Calculated properties

formula	system	theory	valence band maximum below the vacuum level [eV]
H2FeO2	sheet, -1% biaxial strain in its plane	HSE06	2.4